Simulation summary

BaSi2-type Ge2Sr, La_Sr center (9-fold site), substituted fraction x = 1/8 by PET-OMAD-S (machine-learned potential) -> ΔE_sub -0.39 eV
Mo8Si6TaV in #5, neutral vanadium-on-silicon antisite defect (next to 8 Mo and 2 Si), 32-atom simulation cell by HSE -> mean density of states in a window of roughly ±0.4 eV centred on EF 0.519 states/eV per atom
B6MgSc2 in #191 by r²SCAN -> length of lattice vector a 5.405 Å, cell length c 3.518 Å, crystal density 3.341 g/cm^3, nearest-neighbor distance averaged over all atoms 2.029 Å, smallest interatomic separation 1.784 Å
Ta2Nb5 in I4/mmm, neutral Ta vacancy, 35-atom cell, Nb-rich by GGA-PBEsol -> defect formation enthalpy ΔHf 3.12 eV
AlCl6Fr2Na in #225 by sX-LDA -> theoretical minimum direct energy gap 4.743 eV
AlCu3Ni4 in #25, Vac_Cu^{0} center (site 3 of 3), 32-atom simulation cell by r²SCAN -> mean density of states in a window of roughly ±0.4 eV centred on EF 0.778 states/eV per atom
InPd6Ti in #123, Ti_Pd^{0} center (next to 8 Pd and 4 Ti), 32-atom simulation cell by HSE -> mean density of states in a window of roughly ±0.4 eV centred on EF 0.297 states/eV per atom
Pd3S8V2, P_S center (3-fold site) in a sheet, P doping level: 12.5% by HSE (remark: doubtful: the cells may differ in a second way, such as a distortion that only some of them made, so their differences needn't come from the stated change) -> theoretical maximum bandgap in the neighbourhood of the Fermi energy 1.732 eV, theoretical E_LUMO − E_HOMO 0.000 eV